First-principles data

Calculations on KGdP4O12 (C2/c, No. 15) with r2SCAN+SOC yield a magnetic anisotropy constant of 0.070 MJ/m³ and a magnetic anisotropy energy of 0.10 meV per magnetic atom.
Calculations on W2MoSe4S2 (P3m1, No. 156) with r2SCAN+SOC (remark: The undoped crystal's own electrons and holes change the coefficient by 10 μV/K or more up to 10¹⁸ per cm³ at 600 K and up to 10¹⁹ at 900 K, and the second set's often at heavier doping and lower temperature too. Those values, of which some even have their sign reversed, hang on the gap, and on giving electrons and holes the same relaxation time. r2SCAN usually makes a gap too narrow. HSE06 gives these bands a gap of 0.84 eV) yield a undoped conductivity over relaxation time (c, 300 K) of 5.4e-08 ×10¹⁸ per Ω m s and a undoped conductivity over relaxation time (c, 600 K) of 0.00014 ×10¹⁸ per Ω m s.
Calculations on mobile electrons in Zr2NiAs2 (P63/mmc, No. 194) with HSE06+SOC yield a highest power factor over relaxation time (300 K) of 4.7 ×10¹⁰ W/(m K² s).
Calculations on PbZrS3 (Pnma, No. 62) with HSE06+SOC yield a undoped conductivity over relaxation time (a, 900 K) of 4.3e-05 ×10¹⁸ per Ω m s, a undoped conductivity over relaxation time (b, 900 K) of 8.9e-05 ×10¹⁸ per Ω m s and a undoped conductivity over relaxation time (c, 900 K) of 1e-05 ×10¹⁸ per Ω m s.
Calculations on In7Bi (Fm-3m, No. 225) with DFT (r2SCAN) yield an energy above hull of 67 meV/atom.
Calculations on Ni5Ir (Amm2) with DFT (r2SCAN) yield a field gradient Vzz (Ir) of -7.18 ×10²¹ V/m², a field gradient's asymmetry (Ir) of 0.04, a quadrupole coupling size (Ir) of 142 MHz and a highest NQR line (Ir) of 70.9 MHz.
With DFT (r2SCAN), we obtain for RbHgIrF6 (P312, No. 149) a quadrupole coupling size (Hg) of 174 MHz, a highest NQR line (Hg) of 87.2 MHz, a field gradient Vzz (Ir) of -5.11 ×10²¹ V/m², a field gradient's asymmetry (Ir) of 0.00, a quadrupole coupling size (Ir) of 101 MHz and a highest NQR line (Ir) of 50.4 MHz.
Calculations on V4Ru3Ir (Pmmm) with DFT (r2SCAN) yield a spin wave stiffness of 1190 meV Å² and an exchange stiffness of 19 pJ/m.
Calculations on Ba2YGaTe5 (Cmc21, No. 36) with r2SCAN+rVV10 yield a rms displacement at 298 K (Ba, a) of 0.100 Å, a rms displacement at 298 K (Ba, b) of 0.134 Å, a rms displacement at 298 K (Ba, c) of 0.124 Å, a rms displacement at 298 K (Y, a) of 0.098 Å, a rms displacement at 298 K (Y, b) of 0.119 Å and a rms displacement at 298 K (Y, c) of 0.111 Å.
With DFT (r2SCAN), we obtain for Au2MnGe (Pmma, No. 51) a field gradient Vzz (Au) of 17.7 ×10²¹ V/m², a field gradient's asymmetry (Au) of 0.68, a quadrupole coupling size (Au) of 234 MHz and a highest NQR line (Au) of 126 MHz.
Calculations on RbVO3 (Pbcm, No. 57) (T/K = 300) with DFT (r2SCAN) yield a median lifetime (heat carriers along the worst direction) of 1.7 ps.
With DFT (r2SCAN), we obtain for Sc12Co6Rh (Im-3) a mean spins by Hirshfeld partitioning (Co) of 0.68 μB.
Calculations on the F_Te defect in As2TeSe2 (C2/m, No. 12) with DD-RSH-CAM yield a transition level above valence band (+1/-1) of 0.73 eV and a transition level below conduction band (+1/-1) of 0.18 eV.
Calculations on ScZrPtZn (Pmmm, No. 47) with DFT (r2SCAN) yield a field gradient Vzz (Pt) of 13.7 ×10²¹ V/m² and a field gradient's asymmetry (Pt) of 0.35.
With r2SCAN+SOC, we obtain for Fe2MnSb (Fm-3m, No. 225) an orbital moments (spins along c, Fe) of 0.069 μB, an orbital moments (spins along c, Mn) of 0.026 μB, an orbital moments (spins along a, Fe) of 0.065 μB and an orbital moments (spins along a, Mn) of 0.020 μB.
Calculations on BaZrN2 (P4/nmm, No. 129) with r2SCAN+SOC yield a undoped carriers of each sign (600 K) of 8.7e+13 per cm³.
With r2SCAN+rVV10 with HSE06 band edges, we obtain for P63/mmc Hf(0001) on P4/nmm PbClF(001) (remark: this method failed a lab check: a barrier's change between two metals on one substrate) an electron barrier of 1.01 eV.
With r2SCAN+rVV10 with HSE06 band edges, we obtain for the Ni_Bi defect in BaBi2O4 (C2/m, No. 12) (most favourable growth environment for this defect, position 4i, (x, y, z) = (0.43, 0, 0.74)) a formation energy with Fermi level at valence band top (charge +1) of 0.52 eV.
With DFT (r2SCAN), we obtain for Y3Mg3IrPdCu (P-6, No. 174) a field gradient Vzz (Ir) of 23.7 ×10²¹ V/m², a field gradient's asymmetry (Ir) of 0.00, a quadrupole coupling size (Ir) of 469 MHz and a highest NQR line (Ir) of 234 MHz.
Calculations on NaLi2PbF8 (P2/m, No. 10) with r2SCAN shifted to the HSE06 gap yield an onset of direct absorption at 10 per μm of 4.16 eV and an efficiency of an ideal solar cell 0.5 μm thick by direct absorption of 0.7 %.
Calculations on the O_N defect in wurtzite-derived Mg2SbN3 (Cmc21, No. 36) (8b lattice site, (x, y, z) = (0.16, 0.17, 0.39), host decomposition phases as chemical reservoirs) with r2SCAN with HSE06 band edges (remark: further charges may be stable) yield a formation energy with Fermi level in mid gap of 0.80 eV.
With r2SCAN+rVV10, we obtain for GaGeAsSe (P3m1, No. 156) a rms displacement along one axis at 298 K (Ga) of 0.113 Å, a rms displacement along one axis at 298 K (Ge) of 0.108 Å, a rms displacement along one axis at 298 K (As) of 0.108 Å and a rms displacement along one axis at 298 K (Se) of 0.110 Å.
With r2SCAN+SOC, we obtain for ScInS3 (Cmc21, No. 36) a undoped Seebeck coefficient with scattering by density of states (900 K) of 951 μV/K.
With DFT (r2SCAN), we obtain for YIrAl4 (Pmma) a field gradient Vzz (Ir) of -13.2 ×10²¹ V/m², a field gradient's asymmetry (Ir) of 0.13, a quadrupole coupling size (Ir) of 259 MHz and a highest NQR line (Ir) of 130 MHz.
Calculations on AgCuAl2O4 (P-6m2, No. 187) with r2SCAN+SOC (remark: The undoped crystal's own electrons and holes change the coefficient by 10 μV/K or more up to 10¹⁸ per cm³ at 900 K, and the second set's often at heavier doping and lower temperature too. Those values hang on the gap, and on giving electrons and holes the same relaxation time. r2SCAN usually makes a gap too narrow. HSE06 gives these bands a gap of 2.34 eV) yield a undoped carriers of each sign (600 K) of 2.2e+15 per cm³.
Calculations on the W_Ta defect in MgTa2O6 (Pbcn, No. 60) with r2SCAN with HSE06 band edges yield an emission width at 300 K (hole capture at charge 0) of 0.70 eV.
With r2SCAN+SOC, we obtain for MnAgZn2 (P4/mmm, No. 123) an orbital moments (spins along c, Mn) of 0.006 μB and an orbital moments (spins along a, Mn) of 0.008 μB.
Calculations on the La_Ba defect in BaZr(BO3)2 (R-3, No. 148) (at the defect's most favorable μ limit) with r2SCAN with HSE06 band edges (remark: further charges may be stable) yield a formation energy with Fermi level at valence band top (charge +1) of -3.10 eV and a formation energy with Fermi level at valence band top (charge -3) of 19.49 eV.
With r2SCAN+rVV10 shifted to the HSE06 gap, we obtain for C30H14F10 (P-1, No. 2) a refractive index at 589 nm of 3.22.
With r2SCAN+rVV10, we obtain for rhombohedral MgPdF6(01-12) covered by cubic In2O3(100) a work of separation of 0.86 J/m² and an interface dipole of -0.92 eV.
With r2SCAN+rVV10 and r2SCAN, we obtain for Ba4CaTe5 (R-3m) a hole polaron mass of 0.82 m_e.
Calculations on FeCo5In4 (P4/mmm) with r2SCAN+SOC yield a magnetic anisotropy constant of -0.051 MJ/m³ and a magnetic anisotropy energy of -0.0075 meV per magnetic atom.